Simulation summary

| formula | space group | case | theory | remark | result |
|---|---|---|---|---|---|
| ScHfTaO6 | P42nm | - | HSEsol | - | theoretical lowest direct band-gap energy E_dir 5.149 eV |
| YWB4 | Pbam | - | vdW-DF3-opt2 | doubtful: it includes the strain energy of another functional's geometry | formation energy -0.6 eV per atom |
| IrCo4Ni2 | R3m | (11-20)-oriented surface, 6.3 Å slab | r2SCAN | - | vacuum work function 4.5 eV |
| MnFe2Si | Fm-3m | tungsten-for-iron substitution (W_Fe), 1 out of 16 | PBEsol+DMFT | - | largest long-lived d-shell local moment in the paramagnetic state 2.656 μ_B; highest instantaneous on-site magnetic moment of the d electrons 3.005 μ_B |
| TaRuSi | P21/m | (010)-oriented surface, 7.4 Å slab | HSE06 | - | DOS within ~0.2 eV of EF 0.395 states/eV per atom |
| Ti2AlC MAX phase | - | tin-for-titanium substitution (Sn_Ti), 1 out of 16 | r2SCAN | - | cell length a 3.068 Å; cell parameter along the c axis 13.75 Å; ⟨d⟩ from the doped site to its 3 NNs 2.357 Å; per-atom volume change ΔV/V0 0.924 % |
| Hf2MnIr | P4/mmm | nickel-for-iridium substitution (Ni_Ir), 1 out of 8 | HISS | - | DOS within ~0.4 eV of EF 0.184 states/eV per atom |
| ordered In0.75Ga0.25P | I-42m | (100)-oriented surface, 8.7 Å slab | PBEsol | - | ionisation energy 5.3 eV |